When an O atom (bonded to 1 In and 2 Ga; 2.64 Å from the defect) at an O vacancy holding one H (charge +1; as H on metal; the missing O was bonded to 1 In, 1 Ga and 2 Zn; nearest metals Ga at 1.8 Å, Zn at 1.9 Å, In at 2.4 Å, Zn at 2.6 Å and Ga at 3.6 Å) in amorphous 1:3:2 indium-gallium-zinc oxide is calculated with r2SCAN (remark: such values missed their lab check; a learned potential made the glass), the ¹⁷O quadrupolar coupling constant C_Q is 5.57 MHz and the EFG asymmetry parameter η is 0.85.
We ran LAK on r²SCAN geometries on an O atom (bonded to 2 Ga and 1 Zn; 2.93 Å from the defect) at an O vacancy (charge +2; the missing O was bonded to 3 Ga; nearest metals Ga at 2.4 Å, Ga at 2.5 Å, Ga at 2.6 Å, Ga at 2.8 Å and Zn at 3.0 Å) in amorphous Ga-Zn oxide (Ga:Zn = 2:1) (remark: such values missed their lab check; a learned potential made the glass; includes a lasting rearrangement of the glass) and found that its ¹⁷O quadrupolar coupling constant C_Q is 5.20 MHz.
We ran r2SCAN on an O atom (neighbours In at 2.10 Å (which has 5 O), In at 2.17 Å (5 O), In at 2.27 Å (5 O), In at 2.39 Å (6 O); 2.72 Å from the defect) at an O vacancy (charge 0; the missing O was bonded to 4 In; nearest metals In at 2.0 Å, In at 2.0 Å, In at 2.4 Å, In at 2.7 Å and In at 4.0 Å) in amorphous form of In₂O₃ (remark: such values missed their lab check; a learned potential made the glass; it may ionize in a larger cell) and found that its ¹⁷O quadrupolar coupling constant C_Q is 3.16 MHz and its EFG asymmetry parameter η is 0.40.
When an O atom (bonded to 3 Ga at 1.84 to 2.01 Å) (the lower in coupling of 2 such) in amorphous form of Ga₂O₃ (pristine, quenched model 3) is calculated with LAK on r²SCAN geometries (remark: such values missed their lab check; a learned potential made the glass), the ¹⁷O quadrupolar coupling constant C_Q is 4.75 MHz.
When an O atom (bonded to 1 In, 1 Ga and 2 Zn; 3.39 Å from the defect) at interstitial H (charge +1; as a hydroxyl; nearest metals Ga at 2.3 Å, Ga at 2.4 Å, Ga at 2.6 Å, Zn at 2.7 Å and In at 2.7 Å) in amorphous 2:2:1 indium-gallium-zinc oxide is calculated with LAK on r²SCAN geometries (remark: such values missed their lab check; a learned potential made the glass), the ¹⁷O quadrupolar coupling constant C_Q is -2.92 MHz.
We ran r2SCAN on an O atom (bonded to 2 In, 1 Ga and 1 Zn; 2.35 Å from the defect) at interstitial H (charge -1; as a hydroxyl; nearest metals Zn at 2.5 Å, In at 2.7 Å, Ga at 2.7 Å, Ga at 2.9 Å and Ga at 3.0 Å) in amorphous 2:1:2 indium-gallium-zinc oxide (remark: such values missed their lab check; a learned potential made the glass; it may ionize in a larger cell; metals trap two of the electrons, and in HSE06 such forms are almost never as stable as charge +1; includes a lasting rearrangement of the glass; the sign means little, as η is near 1) and found that its ¹⁷O quadrupolar coupling constant C_Q is 2.17 MHz and its EFG asymmetry parameter η is 0.92.
We ran LAK on r²SCAN geometries on an O atom (bonded to 2 In and 2 Zn; 4.00 Å from the defect) at interstitial H (charge -1; as H on metal; nearest metals In at 1.9 Å, In at 1.9 Å, In at 3.1 Å, Zn at 3.1 Å and Zn at 3.2 Å) in amorphous In-Zn oxide (In:Zn = 1:2) (remark: such values missed their lab check; a learned potential made the glass; usually not the lowest form at this charge) and found that its ¹⁷O quadrupolar coupling constant C_Q is -1.31 MHz.
When an O atom (bonded to 1 In and 3 Zn at 2.00 to 2.20 Å) in low-density a-InGaZnO₄ (ρ = 4.75 g/cm³) (pristine, quenched model 3) is calculated with r2SCAN (remark: such values missed their lab check; a learned potential made the glass), the ¹⁷O quadrupolar coupling constant C_Q is 4.55 MHz and the EFG asymmetry parameter η is 0.65.
When an O atom (bonded to 2 In and 2 Ga; to 2 In and 1 Ga without the defect; 3.44 Å from the defect) at an O vacancy holding one H (charge -1; as H on metal; the missing O was bonded to 2 In and 1 Zn; nearest metals Ga at 1.1 Å, Zn at 1.8 Å, Zn at 2.0 Å, In at 3.3 Å and Zn at 3.4 Å) in amorphous 3:1:1 indium-gallium-zinc oxide is calculated with r2SCAN (remark: such values missed their lab check; a learned potential made the glass; it may ionize in a larger cell; metals trap two of the electrons, and in HSE06 such forms are almost never as stable as charge +1), the ¹⁷O quadrupolar coupling constant C_Q is 2.43 MHz and the EFG asymmetry parameter η is 0.86.
We ran LAK on r²SCAN geometries on an O atom (bonded to 2 In and 1 Ga; 3.67 Å from the defect) at an O vacancy (charge 0; the missing O was bonded to 4 In; nearest metals In at 1.8 Å, In at 2.2 Å, In at 2.3 Å, In at 2.4 Å and Ga at 3.6 Å) in amorphous In-Ga-O with In:Ga = 3:1 (remark: such values missed their lab check; a learned potential made the glass) and found that its ¹⁷O quadrupolar coupling constant C_Q is 5.62 MHz.
We ran HSE06 on r²SCAN geometries on an O atom (bonded to 1 Ga and 3 Zn; 3.58 Å from the defect) at an O vacancy (charge +2; the missing O was bonded to 1 In and 2 Zn; nearest metals In at 2.3 Å, Zn at 2.6 Å, Zn at 2.9 Å, Zn at 2.9 Å and Zn at 3.1 Å) in amorphous In-Ga-Zn oxide (In:Ga:Zn = 1:3:6) (remark: such values missed their lab check; a learned potential made the glass) and found that its ¹⁷O quadrupolar coupling constant C_Q is -2.37 MHz.
When an O atom (bonded to 4 In; 2.74 Å from the defect) (the lower in coupling of 2 such) at an O vacancy holding one H (charge +1; as H on metal; the missing O was bonded to 4 In; nearest metals In at 2.2 Å, In at 2.2 Å, In at 2.3 Å, In at 2.3 Å and In at 3.4 Å) in amorphous 10:1:1 indium-gallium-zinc oxide is calculated with HSE06 on r²SCAN geometries (remark: such values missed their lab check; a learned potential made the glass), the ¹⁷O quadrupolar coupling constant C_Q is -1.57 MHz.
When an O atom (neighbours Zn at 1.98 Å (which has 5 O), In at 2.13 Å (4 O), In at 2.16 Å (6 O), In at 2.22 Å (6 O); 2.96 Å from the defect) at an O vacancy (charge 0; the missing O was bonded to 2 In, 1 Ga and 1 Zn; nearest metals Ga at 1.3 Å, In at 2.0 Å, In at 2.4 Å, Zn at 2.5 Å and In at 3.5 Å) in amorphous In-Ga-Zn oxide (In:Ga:Zn = 4:1:1) is calculated with HSE06 on r²SCAN geometries (remark: such values missed their lab check; a learned potential made the glass), the ¹⁷O quadrupolar coupling constant C_Q is -1.89 MHz and the EFG asymmetry parameter η is 0.41.
When an O atom (bonded to 2 In and 1 Zn at 1.91 to 2.09 Å) in amorphous 5:1:6 indium-gallium-zinc oxide (pristine, quenched model 4) is calculated with r²SCAN with semicore states (remark: such values missed their lab check; a learned potential made the glass), the ¹⁷O quadrupolar coupling constant C_Q is 5.17 MHz.
When an O atom (bonded to 2 In and 2 Zn; 2.91 Å from the defect) at an O vacancy (charge 0; the missing O was bonded to 1 In, 1 Ga and 1 Zn; nearest metals Ga at 1.6 Å, Zn at 1.7 Å, In at 2.3 Å, In at 3.0 Å and Zn at 3.1 Å) in amorphous 4:2:3 indium-gallium-zinc oxide is calculated with r2SCAN (remark: such values missed their lab check; a learned potential made the glass), the ¹⁷O quadrupolar coupling constant C_Q is 3.13 MHz and the EFG asymmetry parameter η is 0.65.
We ran r2SCAN on an O atom (bonded to 1 In and 3 Zn; 3.28 Å from the defect) at an O vacancy (charge 0; the missing O was bonded to 2 In and 2 Zn; nearest metals Zn at 1.7 Å, In at 2.0 Å, In at 2.1 Å, Zn at 2.4 Å and In at 3.2 Å) in amorphous In-Ga-Zn oxide (In:Ga:Zn = 1:1:2) (remark: such values missed their lab check; a learned potential made the glass) and found that its ¹⁷O quadrupolar coupling constant C_Q is 3.01 MHz and its EFG asymmetry parameter η is 0.56.
We ran LAK on r²SCAN geometries on an O atom (bonded to 1 In, 1 Ga and 1 Zn; 3.09 Å from the defect) at an O vacancy (charge 0; the missing O was bonded to 1 In, 1 Ga and 1 Zn; nearest metals In at 1.1 Å, Zn at 1.8 Å, Ga at 2.9 Å, Zn at 3.1 Å and Zn at 3.3 Å) in amorphous 1:1:4 indium-gallium-zinc oxide (remark: such values missed their lab check; a learned potential made the glass) and found that its ¹⁷O quadrupolar coupling constant C_Q is 4.10 MHz.
When an O atom (bonded to 1 Ga and 2 Zn; 3.38 Å from the defect) at an O vacancy (charge +2; the missing O was bonded to 1 In and 2 Ga; nearest metals In at 2.0 Å, Ga at 2.6 Å, Ga at 2.7 Å, Zn at 3.1 Å and Zn at 3.3 Å) in amorphous In-Ga-Zn oxide (In:Ga:Zn = 2:1:1) is calculated with LAK on r²SCAN geometries (remark: such values missed their lab check; a learned potential made the glass), the ¹⁷O quadrupolar coupling constant C_Q is 4.44 MHz.
When an O atom (bonded to 2 In and 2 Zn; 2.47 Å from the defect) at an O vacancy holding two H (charge 0; as two H on metals; the missing O was bonded to 3 In and 1 Zn; nearest metals In at 2.1 Å, Zn at 2.1 Å, In at 2.2 Å, In at 2.6 Å and Zn at 2.9 Å) in amorphous In-Zn-O with In:Zn = 1:3 is calculated with LAK on r²SCAN geometries (remark: such values missed their lab check; a learned potential made the glass), the ¹⁷O quadrupolar coupling constant C_Q is 2.82 MHz.
We ran HSE06 on r²SCAN geometries on an O atom (bonded to 2 In and 1 Zn; 3.09 Å from the defect) at an O vacancy holding two H (charge +2; as one H on metal and a hydroxyl; the missing O was bonded to 4 In; nearest metals In at 2.0 Å, In at 2.2 Å, In at 2.3 Å, In at 2.5 Å and Ga at 3.5 Å) in amorphous 3:1:2 indium-gallium-zinc oxide (remark: such values missed their lab check; a learned potential made the glass; includes a lasting rearrangement of the glass) and found that its ¹⁷O quadrupolar coupling constant C_Q is 5.54 MHz.
We ran r2SCAN on an O atom (bonded to 1 In and 2 Ga; 1.69 Å from the defect) at interstitial H (charge +1; as a hydroxyl; nearest metals Ga at 2.4 Å, Ga at 2.5 Å, In at 2.5 Å, Ga at 2.8 Å and Ga at 2.9 Å) in amorphous In-Ga-O with In:Ga = 1:5 (remark: such values missed their lab check; a learned potential made the glass; the sign means little, as η is near 1) and found that its ¹⁷O quadrupolar coupling constant C_Q is 3.80 MHz and its EFG asymmetry parameter η is 0.97.
We ran LAK on r²SCAN geometries on an O atom (bonded to 1 In and 3 Zn; 3.99 Å from the defect) at interstitial H (charge -1; as a hydroxyl; nearest metals Zn at 2.4 Å, Zn at 2.5 Å, Zn at 2.5 Å, Zn at 2.6 Å and Zn at 2.7 Å) in amorphous In-Zn-O with In:Zn = 1:5 (remark: such values missed their lab check; a learned potential made the glass; metals trap two of the electrons, and in HSE06 such forms are almost never as stable as charge +1; includes a lasting rearrangement of the glass) and found that its ¹⁷O quadrupolar coupling constant C_Q is 1.90 MHz.
When an O atom (bonded to 2 Ga and 1 Zn; 3.49 Å from the defect) at an O vacancy (charge +2; the missing O was bonded to 1 Ga and 2 Zn; nearest metals Zn at 2.1 Å, Ga at 2.5 Å, Zn at 2.5 Å, Ga at 2.6 Å and Ga at 3.7 Å) in amorphous Ga-Zn-O with Ga:Zn = 1:2 is calculated with HSE06 on r²SCAN geometries (remark: such values missed their lab check; a learned potential made the glass), the ¹⁷O quadrupolar coupling constant C_Q is 4.82 MHz.
When an O atom (bonded to 1 In and 2 Ga at 1.88 to 2.18 Å) in amorphous In-Ga-O with In:Ga = 1:1 (pristine, quenched model 2) is calculated with r2SCAN (remark: such values missed their lab check; a learned potential made the glass), the ¹⁷O quadrupolar coupling constant C_Q is 4.56 MHz and the EFG asymmetry parameter η is 0.47.